Simulation summary

rhombohedral Ag2Zn3 in R-3m by DFT (PBEsol) (remark: without LO-TO splitting) → highest Γ-point phonon frequency 175 cm⁻¹
ZrIrNiSi2 in I-4m2, on the lattice of ZrCoNiSi2 by SevenNet-0 (machine-learned potential) (remark: without LO-TO splitting) → highest Γ-point phonon frequency 582 cm⁻¹
hexagonal Hf4AlC2Se in P-6m2 by DFT (PBEsol) (remark: without LO-TO splitting) → highest Γ-point phonon frequency 603 cm⁻¹
tetragonal NiAg2Zn3 in P4/mmm by DFT (PBEsol) (remark: without LO-TO splitting) → highest Γ-point phonon frequency 224 cm⁻¹
orthorhombic Sr2Na2AsPO8 in Amm2 by DFT (r2SCAN) (remark: without LO-TO splitting) → highest Γ-point phonon frequency 1071 cm⁻¹
cubic NaLiAgP in F-43m by DFT (PBEsol) (remark: without LO-TO splitting) → highest Γ-point phonon frequency 289 cm⁻¹
monoclinic Ag2Cu3Al2 in C2/m, -3% [001] uniaxial strain by PET-MAD-S 1.6 (machine-learned potential) (remark: without LO-TO splitting) → highest Γ-point phonon frequency 293 cm⁻¹
In in Cmcm by DFT (LDA) (remark: without LO-TO splitting) → highest Γ-point phonon frequency 126 cm⁻¹
tetragonal NiInCu2 in I-4m2, lattice parameters set to NiAgCu2 values by DFT (r2SCAN) (remark: without LO-TO splitting) → highest Γ-point phonon frequency 255 cm⁻¹
CoCu2Pd2 in P3m1, at 16 GPa by DFT (r2SCAN) (remark: without LO-TO splitting) → highest Γ-point phonon frequency 299 cm⁻¹
PtPd6Au in Fm-3m by EAM (force field) (remark: without LO-TO splitting) → highest Γ-point phonon frequency 215 cm⁻¹
tetragonal MgLa2SiO6 in I4/m by DFT (PBEsol) (remark: without LO-TO splitting) → highest Γ-point phonon frequency 762 cm⁻¹